DFT results

Calculations on an ordered alloy formed by replacing 1 out of every 16 Mo atoms with Fe in molybdenum (Mo) (space group Im-3m) (neutral Mo15Fe cell of symmetry Pm-3m, in tension along [100], other stresses relaxed) with DFT (PBEsol) (remark: not checked against measurements; earlier instabilities weren't tested) yield an ideal strength in tension (first peak of the true stress vs. strain curve) of 26.6 GPa, an engineering tensile strain at peak stress of 12 % and an ideal tensile strength change (σ_alloy − σ_host)/σ_host of -11.8 %.
Calculations on a perfect crystal of fcc Ir (pulled normal to (112) at 0 K with the lateral lattice held and no shear, in its smallest cell, which allows no slip) with RPBE (remark: not checked against measurements) yield a peak normal stress σ_max in an ab initio tensile test of 44.4 GPa.
Calculations on pentamolybdenum trisilicide (Mo5Si3) (space group I4/mcm) (W5Si3-type structure, in tension along [100], other stresses relaxed) with RPBE (remark: the same calculation in r2SCAN missed its lab check) yield an ideal strength in tension (first peak of the true stress vs. strain curve) of 22.7 GPa.
Calculations on scandium trialuminide (Al3Sc) (space group Pm-3m) (L12 structure, under a constant hydrostatic pressure of 4 GPa, in tension along [111], other stresses relaxed, stress and strain counted from the hydrostatic state) with DFT (r2SCAN) (remark: not checked against measurements; in r2SCAN an instability sets in before the peak) yield an ideal strength in tension (first peak of the true stress vs. strain curve) of 20.4 GPa and an engineering tensile strain at peak stress of 20 %.